DFT results

Crystal	Symmetry	Method	Remark	Result
Mg3Au4Ga2	#12	r²SCAN	-	electric field gradient Vzz at Ga -3.27 ×10²¹ V/m²; quadrupole asymmetry parameter for gallium 0.15; modulus of the gallium nuclear quadrupole coupling e²Qq/h 13.5 MHz; highest zero-field quadrupole resonance frequency of the Ga nuclei 6.79 MHz
Ca2SiO3(OH)2	#61	r²SCAN	-	electric field gradient Vzz at Si 3.88 ×10²¹ V/m²; quadrupole asymmetry parameter for silicon 0.34
AuSbTe2	#166	r²SCAN+rVV10	-	real dielectric function ε1(633 nm) -41; imaginary part of the dielectric function at 633 nm 38
SrY2PdO6	#14	HSE	-	calculated direct gap Eg^dir 3.57 eV; calculated electronic band gap Eg with SOC included 3.40 eV
SnTeS4	#10	r²SCAN+rVV10	-	valence-band density-of-states effective mass 3.6 mₑ; effective DOS Nv (T = 300 K) 1.7e+20 per cm³; energy separation between the two highest valence bands 0.89 eV
Ti2CoAg	#123	r²SCAN	-	mean Bader effective charge QB of Ti 1.17 e; mean Bader effective charge QB of Co -1.42 e; mean Bader effective charge QB of Ag -0.93 e
Sr4PdPt	#123	r²SCAN	-	mean Bader atomic volume of strontium 24.3 Å³; mean Bader atomic volume of palladium 52.1 Å³; mean Bader atomic volume of platinum 53.4 Å³
SrIrSn	#12	r²SCAN	-	lightness (L*) 75; colour parameter a* 0.00; b* 7; chroma C* 7
Y2CoPd	#123	r²SCAN	-	bulk modulus B0 86 GPa
Sr3Pd2Ag4	C2/m	r²SCAN	-	mean Bader atomic volume of strontium 19.8 Å³; mean Bader atomic volume of palladium 29.1 Å³; mean Bader atomic volume of silver 27.5 Å³
Tl3Tb2SbSe6	#12	r²SCAN+rVV10	-	minimum Sb–Se interatomic distance 2.87 Å; minimum Tb–Se interatomic distance 2.87 Å; minimum Tl–Se interatomic distance 3.27 Å
Fr2NbAtBr5	I4mm	r²SCAN+rVV10	-	magnitude of the spin contribution to the niobium magnetic moment in the presence of SOC 0.71 μB; total spin moment (SOC included) 1.00 μB per formula unit
SnSiO3	R-3	r²SCAN+rVV10	-	formation energy relative to the convex hull 50 meV/atom; cohesion energy 5.73 eV per atom; crystal density 4.86 g/cm³; ΔEf with SOC -2.364 eV per atom
La2Rh2Sb	#71	r²SCAN	-	unscreened Drude plasma energy 3.29 eV; lowest principal unscreened plasma frequency 2.19 eV; first (lowest) plasmon energy 12.09 eV; absorptance averaged over the solar spectrum in the opaque limit 49 %; visible transmittance T_vis at a film thickness of 10 nm 23 %; bandwidth of hyperbolic dispersion 0.15 eV
TiFeCo2Ir2Al2	#115	r²SCAN	-	lightness (L*) 79; colour parameter a* -2; b* -1; chroma C* 2
Fe7(HPO4)4(PO4)2	P-1	r²SCAN+U	-	stiffness matrix element C24 -9.8 GPa; stiffness matrix element C25 1.2 GPa; stiffness matrix element C26 4.8 GPa; stiffness matrix element C34 -7.2 GPa; stiffness matrix element C35 -16.9 GPa; stiffness matrix element C36 -3.2 GPa
ScHfW4	#216	r²SCAN	-	atomic volume 18 Å^3/atom
Hf3PtAl3Si2	P-62m	r²SCAN	-	ρ × λ (worst axis) 20.8 ×10⁻¹⁶ Ω m²
C4H12F6N2Si	#15	r²SCAN+rVV10	-	average electron effective mass 1.10 mₑ
Sc5Rh4Ag	#123	r²SCAN	-	minimum Sc–Rh interatomic distance 2.77 Å; minimum Sc–Ag interatomic distance 2.98 Å
Mg4Co	#72	r²SCAN	-	formation energy from the elements 0.1 eV per atom
Sr2PdGa3	#25	r²SCAN	-	mean Bader effective charge QB of Sr 1.39 e; mean Bader effective charge QB of Pd -1.11 e; mean Bader effective charge QB of Ga -0.56 e
Li3Sm2DyS6	C2/m	HSE	4f levels left out	calculated direct gap Eg^dir 3.22 eV
Mg4In3Bi2	#2	r²SCAN+rVV10	-	real dielectric function ε1(633 nm) -26; imaginary part of the dielectric function at 633 nm 25
Ca2IrAgC	P4/mmm	r²SCAN	-	400–700 nm absorption cross section per volume of a sphere in water in the small-particle limit 25 μm²/μm³; 700–1350 nm absorption cross section per volume of a sphere in water in the small-particle limit 7.1 μm²/μm³
In8As	I4/mmm	r²SCAN	-	mean Bader atomic volume of indium 25.7 Å³; mean Bader atomic volume of arsenic 27.1 Å³
K2Cu2IrO6	#166	r²SCAN	-	atomic volume 14 Å^3/atom
Ba2CaP2	#14	r²SCAN+rVV10 shifted to the HSE06 gap	-	refractive index in the long-wavelength limit 2.62; ε∞ 6.85; n at 589 nm 3.07; optical anisotropy Δn in the long-wavelength limit 0.077; birefringence at a wavelength of 589 nm 0.120; direct absorption onset at α = 1 μm⁻¹ 2.31 eV
Co3Se4 (tricobalt tetraselenide)	#12	HSE	-	calculated direct gap Eg^dir 0.40 eV
AgPb2MnCl8	#10	r²SCAN+U+rVV10	-	n(Ag 4d) per atom summed over filled states 9.7; centre of gravity of the occupied Ag 4d states with respect to the Fermi energy -2.62 eV; n(Pb 6s) per atom summed over filled states 1.9; centre of gravity of the occupied Pb 6s states with respect to the Fermi energy -6.38 eV; n(Pb 6p) per atom summed over filled states 1.3; n(Mn 3d) per atom summed over filled states 5.1
Li4FeNbTe2O12	P1	r²SCAN+U	-	total magnetic moment per atom 0.0 μ_B/atom
BaCu2RhF8	#12	r²SCAN+U	-	electric field gradient Vzz at Ba -12.4 ×10²¹ V/m²; quadrupole asymmetry parameter for barium 0.01; modulus of the barium nuclear quadrupole coupling e²Qq/h 70.7 MHz; highest zero-field quadrupole resonance frequency of the Ba nuclei 35.3 MHz; electric field gradient Vzz at Cu 6.63 ×10²¹ V/m²; quadrupole asymmetry parameter for copper 0.00